Calculated properties

α-Al2O3 (#167), calcium–hafnium complex (Ca_{Al}–Hf_{Al}), charge +1, spin 1/2, about C1 symmetry, nucleus: O with 4 Al at 1.84 to 1.98 Å, 2.79 Å from the atom with the most spin; HSE06; Np↑ − Np↓ in the atom's PAW sphere 0.020 electrons
amorphous Ga-Zn oxide (Ga:Zn = 1:2), O atom (bonded to 1 Ga and 3 Zn; 3.96 Å from the defect) at interstitial H (charge +1; as a hydroxyl; nearest metals Ga at 2.4 Å, Zn at 2.4 Å, Zn at 2.5 Å, Zn at 2.9 Å and Zn at 3.0 Å); r²SCAN (remark: such values missed their lab check; a learned potential made the glass; includes a lasting rearrangement of the glass; the sign means little, as η is near 1); ¹⁷O quadrupolar coupling constant C_Q 2.75 MHz; quadrupole asymmetry parameter η 0.91
Cl_O in amorphous Ga-Zn oxide (Ga:Zn = 1:1), charge +1, as a chloride ion, with Cl bonded to Zn at 2.28 Å, Ga at 2.39 Å, Zn at 2.54 Å; r²SCAN (remark: a learned potential made the glass); maximum harmonic wavenumber ν̃_max of the defect atoms, host held fixed 271 cm-1; q_Bader of that Cl -0.65 e
reaction SiH2I2* → SiHI2* + H* on Si-terminated TaSi2(10-12) precovered with 7.9 CH3O per nm², cell cross-section 1.53 nm^2; optB88-vdW//rev-vdW-DF2 (remark: the same calculation in rev-vdW-DF2 missed its lab check on clean surfaces' barriers; the layer has a lower arrangement that the search missed; the surface itself rearranges; counts from the reactant's rearranged layer; the top may be too high, as its layer is in a higher form than the reactant's; the search may have missed a lower arrangement of the layer; may include a further rebuilding of the surface; it binds differently on the clean surface; the clean surface's value is doubtful); ΔEa,app (covered − clean), with gas-phase reference states 1.94 eV
ZnS (wurtzite), Cd content 8.33% of cation sites, fully relaxed, single Zn44Cd4S48 SQS, single domain; PBEsol (remark: not checked against measurements); piezoelectric constant e33 0.20 C/m²; piezoelectric constant e31 -0.16 C/m²; piezoelectric constant e15 -0.11 C/m²; effective piezoelectric stress coefficient e31,f of a clamped film -0.23 C/m²
isolated Nb adatom on Cu(111) at an A step (square microfacet); transition-state theory on RPBE with r²SCAN+rVV10's prefactor (remark: the same calculation in r2SCAN+rVV10 missed its lab check on barriers; the adatom is metastable, as it's lower once it enters or rearranges the surface; the prefactor is assumed, and may be tenfold off); exchange rate per path for step descent at 25 °C 2.3e+10 s⁻¹; exchange rate per path for step descent at 100 °C 5.5e+10 s⁻¹
clean platinum (111) surface, ordered monolayer of the alcohol C10H5F17O (R-OH → RO* + ½ H2, R = 1H,1H,2H,2H-perfluorodecyl), 2.5 molecules per square nanometre, with 1 in the computational cell; rev-vdW-DF2 (remark: this kind of calculation missed its lab check; such changes were mostly too negative); ΔΦ 0.14 eV
HCOOH(ads) → HCOO(ads) + H(ads) on the Rh(100) surface; rev-vdW-DF2 (remark: this method missed its lab check); activation barrier relative to the adsorbed reactant 0.40 eV; transition-state energy referenced to the vapour-phase reactant -0.39 eV
ZrSi2 (Cmcm), free-standing 0.42 nm diameter [100] nanowire, 3 atoms per repeat, as ZrSi2; r²SCAN (remark: not checked against measurements; magnetic here, unlike the bulk, perhaps spuriously); E − E_bulk per atom at 0 K 2.191 eV atom⁻¹; (E − E_bulk)/A at 0 K (A the nominal surface area) 2.18 J/m²
hydroxylated wurtzite ZnO(0001) slab carrying 5.6 bridging OH groups per square nanometer, band of the Hf-Cl stretch of Cl bonded to Hf (one mode per cell) at the reacting site after the step O-H* + HfCl4 → O-HfCl3* + HCl, supercell cross-section 1.1 nm²; r²SCAN+rVV10 (remark: such values missed their lab check in r2SCAN+rVV10; the slab has an unscreened polarization field; the product may have lower forms); wave number (harmonic) 373 cm-1; harmonic frequency with H replaced by D 373 cm-1
single Au adatom at a close-packed step on the Al(100) surface; transition-state theory on PBEsol with r²SCAN+rVV10's prefactor (remark: the same calculation in r2SCAN+rVV10 missed its lab check on barriers; the prefactor is assumed, and may be tenfold off); exchange rate per path for step descent at 25 °C 5400 s⁻¹; exchange rate per path for step descent at 100 °C 300000 s⁻¹; exchange rate per path for step descent at 250 °C 3e+07 s⁻¹; exchange rate per path for step descent at 400 °C 3.7e+08 s⁻¹
gas-phase abstraction Rh(MeCp)(chd) + Cl → Rh(cyclo[CH2CHCHCHCHCH])(MeCp) + HCl, chd: 1,3-cyclohexadiene; ωB97M-V//ωB97X-D3(BJ) (remark: this method missed its lab check on activation energies); ΔH‡ (298 K, doublet path, vs. separated reactants) -68.1 kJ mol⁻¹
Pca2₁ HfO2 with 6.25% Y on cation sites, compensated by vacancies on 1.56% of O sites, coherent with the (111) plane of the polar phase at +2% biaxial strain, in its own most stable orientation, one SQS supercell (Hf30Y2O63); HSE06 on r²SCAN+rVV10 geometries (remark: not checked against measurements); ΔE relative to the polar Pca2_1 film 0.0 meV per formula unit
inverse spinel Zn2SnO4 (#91), gold interstitial (Au_{i}); r²SCAN (remark: the guest may have taken a host atom's site); r_min(Au–O), charge state q = +5 1.99 Å; r_min(Au–O), charge state q = +4 2.01 Å
one H2S molecule on free-standing monolayer h-BN with a triangular 16-atom hole (ten B and six N) whose 12 rim atoms are replaced by O, the relaxed defect's two sides differ, and one is called the upper, in its physisorption well on the upper side; HSE06-D3(BJ) on r²SCAN+rVV10 geometries; theoretical Γ–Γ electronic gap with 112 membrane atoms per supercell 5.40 eV
ZnF2(110) slab, reaction Zn(NMe3)* + NMe3(g) → Zn(NMe3)2* at a top Zn atom (originally bonded to 5 F), 1.65 nm^2 surface supercell; r²SCAN+rVV10 (remark: not checked against measurements; a state may be metastable); ligand uptake energy (negative = exothermic) 0.34 eV
alpha-cristobalite SiO2 (101) surface, single silanol coverage 4.9 /nm², reaction O-H* + BCl3 → O-BCl2* + HCl (first ligand exchange), periodic surface cell, 1.63 nm²; transition-state theory on r²SCAN+rVV10 (remark: this method missed its lab check on barriers; a lower path may exist; other bonds change too); log₁₀ of the first-order rate constant for reaction from the adsorbed state, in s⁻¹, at 100 °C 7.6; log₁₀ of the first-order rate constant for reaction from the adsorbed state, in s⁻¹, at 200 °C 8.6
monoclinic ZrO2 (P21/c), Si on Zr's site next to Sr on Zr's site, charge -1, spin 1/2, about C1 symmetry, nucleus: Si with 4 O at 1.62 to 1.69 Å, part of the defect, 3.07 Å from the atom with the most spin; r²SCAN on HSE06 geometries (remark: this charge is never the stable one); Voronoi spin population of the atom -0.002 electrons
rutile SnO2 (P42/mnm), interstitial O, net spin 1 μB at charge +1 and 0 μB at charge 0; HSE06 (remark: such energies were too low in their lab check); classical (Franck-Condon) emission energy for radiative electron capture at charge +1 0.23 eV; vertical optical ionization energy, hole to the valence band, initial charge state +1 2.63 eV
bare m-HfO2(-111) surface, N atom (in C2H6N; bonded to 2 C, and to Hf of the surface) of the adsorbed product of the step ZrCp(NMe2)3 → Zr(C5H5)(NMe2)2* + NMe2*, coverage = 0.76/nm2; PBEsol ΔSCF on r²SCAN+rVV10 geometries (remark: its lab check passed, but had no case like this; the product may have lower forms); binding energy Eb of the nitrogen 1s level with respect to the vacuum level of the surface without adsorbates (calibrated to one measured line) 402.35 eV
S-doped GaAlAs2 (P-4m2, 1.56% of As sites substituted, 3.4×10²⁰ cm⁻³), neutral dopants arranged periodically in an ordered alloy, fixed undoped r2SCAN cell, without spin-orbit interaction; LAK on r²SCAN geometries (remark: the same calculation in HSE06 missed its lab check); theoretical Eg(doped) − Eg(undoped), taken between host-like band edges -0.024 eV
double-layer MoSi2N4 with no interlayer rotation and AbBcBbA BcCaCcB stacking order, 4 GPa out-of-plane compression, bottom-to-top site notation, anions capitalized; r²SCAN+rVV10 (remark: not checked against measurements); vacuum-aligned VBM at Γ (upper-side vacuum) -5.119 eV; layer-projected weight of the valence band maximum (VBM) on layer 1 from the bottom 95 %; layer-projected weight of the valence band maximum (VBM) on layer 2 from the bottom 5 %; energy of the conduction band bottom at K with the top-side vacuum level set to zero -3.524 eV; layer-projected weight of the conduction band minimum (CBM) on layer 1 from the bottom 0.00 %; layer-projected weight of the conduction band minimum (CBM) on layer 2 from the bottom 100 %
V_O defect in the vicinity of the polar-face 4H-SiC/nitrided SiO2 interface, 2.3 Å into the amorphous SiO2 from interface 1, the Si face, (0001), of 4H-SiC against nitrided SiO2, total charge +1, reaction: Si-H-Si → Si-Si + H on a nearby anion; r²SCAN + transition-state theory with a kT/h prefactor (remark: one path at one site in one model; a higher saddle may be missing; the products have a lower arrangement; not checked against measurements); zero-point-corrected log10 of the reverse reaction rate in s⁻¹ at 125 °C -1.5; zero-point-corrected log10 of the reverse reaction rate in s⁻¹ at 400 °C 4.6
Si-H bond scission in SiH2(SiH3)-H by F⁻ and NH4⁺ in aqueous solution (model of silicon), 3 extra explicit H2O, [preassociated etchant] = 1 M, associative mechanism; ωB97M-V/SMD//B3LYP-D4 (remark: this method missed its lab check); gas-phase electronic contribution to ΔG‡ at 25 °C -9.6 kJ mol⁻¹; continuum solvation correction ΔΔG_solv to the free-energy barrier at 25 °C 62.9 kJ mol⁻¹; ΔZPE‡ at 25 °C -3.9 kJ mol⁻¹; thermal contribution to the activation enthalpy (excluding zero-point energy) at 25 °C 2.6 kJ mol⁻¹; −TΔS contribution to ΔG‡ at 25 °C 40.0 kJ mol⁻¹